r2SCAN gives Ti3AlC (space group Pm-3m) a total magnetic moment per atom of 0.00 μ_B/atom.
HSE06+D3 gives the calcium lead oxide CaPb15O16 (space group Cm, no. 8) a total magnetic moment per atom of 0.00 μ_B/atom.
r²SCAN+rVV10 predicts that the zinc phosphide ZnP4 (space group P41212, no. 92) has a total magnetic moment per atom of 0.00 μ_B/atom.
r²SCAN+rVV10 gives the cesium lithium zinc telluride CsLiZnTe2 (space group I-4m2, no. 119) a total magnetic moment per atom of 0.00 μ_B/atom.
r²SCAN+rVV10 gives Cu2CdSiTe4 (space group Pmn21, no. 31) a total magnetic moment per atom of 0.00 μ_B/atom.
r²SCAN+U predicts that the sodium calcium manganese oxide NaCaMnO4 (space group Pnma, no. 62) has a total magnetic moment per atom of 0.00 μ_B/atom.
r2SCAN gives ordered Hf0.5Zr4.5In (space group Amm2, no. 38) a total magnetic moment per atom of 0.00 μ_B/atom.
r2SCAN gives MgPdAl intermetallic (space group Amm2, no. 38) a total magnetic moment per atom of 0.00 μ_B/atom.
r2SCAN predicts that kononovite (NaMg(SO4)F) has a total magnetic moment per atom of 0.00 μ_B/atom.
r2SCAN gives CaWN3 (space group C2/m) a total magnetic moment per atom of 0.00 μ_B/atom.
HSE06 predicts that CuInSiTe4 (space group I-4, no. 82) has a total magnetic moment per atom of 0.00 μ_B/atom.
r²SCAN+rVV10 predicts that Rb4ZrTe4 (space group P42/nmc) has a total magnetic moment per atom of 0.00 μ_B/atom.
r²SCAN+rVV10 predicts that the uranium tantalum carbide UTaC2 (space group R-3m, no. 166) has a total magnetic moment per atom of 0.00 μ_B/atom.
r²SCAN+rVV10 predicts that HgZn2Se2S (space group Cmc21, no. 36) has a total magnetic moment per atom of 0.00 μ_B/atom.
r2SCAN gives CuMg7(O2)8 (space group P-1) (remark: the magnetic order is undecided) a total magnetic moment per atom of 0.04 μ_B/atom.
r2SCAN gives Fe4Ni5 intermetallic (space group I4/mmm, no. 139) a total magnetic moment per atom of 1.73 μ_B/atom.
r2SCAN predicts that LiMg5Ga3 intermetallic (space group P63/mcm, no. 193) has a total magnetic moment per atom of 0.00 μ_B/atom.
r²SCAN+rVV10 predicts that Ga5SnSb3Te (space group P1, no. 1) has a total magnetic moment per atom of 0.00 μ_B/atom.
r²SCANh gives CuAsTe (space group Pnma, no. 62) a total magnetic moment per atom of 0.00 μ_B/atom.
r2SCAN gives NdNiGe (space group Pnma) (remark: 4f moments left out) a total magnetic moment per atom of 0.00 μ_B/atom.
r²SCAN+U+rVV10 predicts that BiNiO(AsO4) (space group P-1, no. 2) has a total magnetic moment per atom of 0.00 μ_B/atom.
r2SCAN predicts that ordered CuTe0.25S0.75 (space group Pmn21, no. 31) has a total magnetic moment per atom of 0.00 μ_B/atom.
r2SCAN gives AgMn4O8 (space group I4/m) a total magnetic moment per atom of 0.00 μ_B/atom.
r2SCAN gives Ti2Ga5 (space group Cmcm) a total magnetic moment per atom of 0.00 μ_B/atom.